At the DFT-HSE06 level, a (10-10)-oriented trigonal Li2ZrF6 surface (12.9 Å thick film) shows a mean distance to the nearest neighbour of 1.973 Å, a distance between the film's outermost nuclei of 11.46 Å and a shortest distance between two atoms of 1.866 Å.
According to DFT-PBEsol, KRbGeI4 (Cmcm) (remark: doubtful: it relaxed to a cell whose proportions differ from the given one's by over 8%) has a formation energy of -1.15 eV/atom.
At the DFT-r2SCAN level, Pt2Ni3Cu5 (P-6m2) (remark: doubtful: it includes the strain energy of another functional's geometry) shows a formation energy of 0.03 eV/atom.
According to DFT-HSE06, a neutral Zn antisite on the Ge site (Zn_Ge) in Cu2ZnGeS2Te2 (Fmm2) (32-atom supercell) has a density of states within about 0.4 eV of the Fermi level of 0.202 states/eV per atom.
According to r2SCAN+rVV10, Mn substituting for Zn (site 1 of 2) in ZnAs2 (P21/c) (1 in 8) has a substitution energy of 0.27 eV.
At the DFT-HSE06 level, a (100)-oriented Ga3NP2 surface (I-4m2) (5.5 Å thick film) shows a calculated smallest direct gap of 1.263 eV.
According to DFT-HSE06, a (010)-oriented Ca2Pt2In surface (C2/c) (8.5 Å thick film) has a calculated band gap of 0.00 eV.
At the DFT-r2SCAN level, Zr2O (P312) shows a lattice constant a of 5.652 Å and a lattice constant c of 10.43 Å.
At the PET-OMat-S (machine-learned potential) level, a neutral Sn vacancy (V_Sn) (site 1 of 3) in Rh6BSn4 (P63/mmc) (44-site supercell, all Δμ = 0 relative to the elemental phases) shows a formation energy of 3.04 eV.
According to r2SCAN+SOC, a (110)-oriented IrRh3 surface (Pmmm) (10.9 Å thick film) has a calculated band gap of 0.00 eV.
According to HSEsol+SOC, ordered Ir2Si0.5Ge0.5 (Pmn21) has a density of states within about 0.4 eV of the Fermi level of 0.371 states/eV per atom.
At the GAM level, a neutral Ti vacancy (V_Ti) (site 1 of 3) in Ti4CoCu3 (I4mm) (32-atom supercell) shows a density of states within about 0.4 eV of the Fermi level of 0.991 states/eV per atom.
At the GW (G0W0@r2SCAN) level, a neutral Te vacancy (V_Te) (next to 3 Mg and 1 Zn) in ordered Mg0.2Zn0.8S0.6Te0.4 (Cm) (30-atom supercell) shows a calculated widest gap near the Fermi level of 1.207 eV and a calculated gap between filled and empty levels of 1.207 eV.
According to MACE-MPA-0 (machine-learned potential), W2Ru4IrPt (Amm2) has a volume of 14.6 Å³/atom.
According to DFT-PBEsol, LaVNiP2 (I-4m2) has a density of states within about 0.4 eV of the Fermi level of 0.779 states/eV per atom, a spin polarisation near the Fermi level of 5.72 % and a largest spin moment on one atom of 0.871 μB.
According to DFT-PBEsol, a (010)-oriented ordered BeHg0.5Zn0.5Se2 surface (Cm) (7.7 Å thick film) has a calculated smallest direct gap of 1.871 eV.
According to r2SCAN+D3(BJ), Pd2AgSn4 (R-3m) (remark: doubtful) has a density of states within about 0.2 eV of the Fermi level of 0.349 states/eV per atom.
According to MACE-MPA-0 (machine-learned potential), the (100) surface of BaSrCa2Sb2O (I4mm) (12.0 Å film) has a surface energy of 0.75 J/m2.
According to DFT-r2SCAN, Au at the Rh position (Au_Rh) in ZrRh3B (Pm-3m) (site fraction 1/24) has a lattice constant a of 4.123 Å, a mean distance from the doped site to its 2 nearest neighbours of 2.109 Å and a change in volume per atom of 0.946 %.
At the r2SCAN+D3(BJ)-ATM level, the neutral C interstitial (C_i) in La3InO3 (C2/m) (28-atom supercell) (remark: doubtful) shows a density of states within about 0.4 eV of the Fermi level of 0.236 states/eV per atom.
According to DFT-r2SCAN, a Pt substitutional (Pt_Ti) (14-fold site) in ω-Ti (site fraction 1/36) has a substitution energy of -1.51 eV.
According to r2SCAN+D3(BJ), the (110) surface of BaSrMgIn (F-43m) (5.8 Å film) has a calculated band gap of 0.00 eV.
According to DFT (LDA), Cu at the Ni position (Cu_Ni) in Ca4Ni (R-3m) (site fraction 1/7) has a density of states within about 0.4 eV of the Fermi level of 0.739 states/eV per atom.
According to MS2, ordered HfSi0.5Ge0.5O4 (I-4m2) has a formation energy of -3.07 eV/atom.
At the optPBE-vdW level, L12 Pt3Sn shows a density of states within about 0.4 eV of the Fermi level of 0.358 states/eV per atom.
According to r2SCAN+D3(BJ), S at the Te position (S_Te) in 1T-HfTe2 (P-3m1) (site fraction 1/18) has a density of states within about 0.4 eV of the Fermi level of 0.178 states/eV per atom.
According to DFT-PBEsol, W at the Ti position (W_Ti) in perovskite YTiO3 (Pnma) (site fraction 1/8) (remark: doubtful) has a substitution energy of 4.65 eV.
At the rMS-RPBEl level, a (110)-oriented ScTiCo2 surface (P4/mmm) (8.4 Å thick film) (remark: doubtful) shows a magnetic moment of 0.19 μB/atom.
According to DFT-r2SCAN, a neutral Bi vacancy (V_Bi) (site 1 of 2) in a sheet of ordered BiOBr0.5I0.5 (24-atom supercell) (remark: doubtful) has a net spin moment of the cell of 0.126 μB and a largest spin moment on one atom of 0.041 μB.
At the DFT (LDA) level, Zn at the Si position (Zn_Si) in TiSi2 (P3212) (site fraction 1/18) (remark: doubtful: it includes the strain energy of another functional's geometry) shows a substitution energy of 1.44 eV.
According to DFT-PBEsol, a (11-20)-oriented CuCoS2 surface (R-3m) (11.6 Å thick film) has an electron affinity of 5.30 eV.
At the DFT-HSE06 level, a (11-20)-oriented Ra2AsI surface (R-3m) (4.9 Å thick film) shows an electron affinity of 1.78 eV.